Calculated properties

Calculations on H in an interstitial position paired with a substitutional C dopant in diamond cubic Si (space group Fd-3m, No. 227) (charge 0, spin 1/2, about C3v symmetry, nucleus: Si with 4 Si at 2.35 to 2.37 Å, 3.86 Å from the atom with the most spin, mean of 6 alike) with HSE06 hybrid DFT (remark: the isotropic part lacks core polarization) yield an isotropic ²⁹Si hyperfine coupling a of -7.54 MHz and an axial ²⁹Si hyperfine coupling b (A∥ = a + 2b) of -0.60 MHz.

Calculations on F in an interstitial position paired with a Si-site vacancy in 4H-SiC (space group P6₃mc, No. 186) (4H polytype, charge -1, spin 1, on the hexagonal site of Si, about Cs symmetry, nucleus: Si with 4 C at 1.82 to 1.90 Å, 1.82 Å from the atom with the most spin) with PBEsol on HSE06 geometries (remark: the isotropic part lacks core polarization) yield an isotropic ²⁹Si hyperfine coupling a of 9.11 MHz and an axial ²⁹Si hyperfine coupling b (A∥ = a + 2b) of 0.15 MHz.

Calculations on a Sb-on-N substitution in beta-Si₃N₄ (charge -1, spin 1/2, on the N site with 3 Si at a mean 1.74 Å, about Cs symmetry, nucleus: Si with 4 N at 1.73 to 1.74 Å, 4.59 Å from the atom with the most spin) with r2SCAN on HSE06 geometries (remark: this charge is never the stable one; the isotropic part lacks core polarization) yield an isotropic ²⁹Si hyperfine coupling a of -61.6 MHz and an axial ²⁹Si hyperfine coupling b (A∥ = a + 2b) of -3.57 MHz.

With PBEsol on HSE06 geometries, we obtain for a native O interstitial paired with a Ge-on-Si substitution in quartz (SiO₂) (space group P3₂21, No. 154) (charge +1, spin 1/2, about C1 symmetry, nucleus: Si with 4 O at 1.61 to 1.64 Å, 3.22 Å from the atom with the most spin) (remark: the isotropic part lacks core polarization) an isotropic ²⁹Si hyperfine coupling a of -0.36 MHz and an axial ²⁹Si hyperfine coupling b (A∥ = a + 2b) of -0.37 MHz.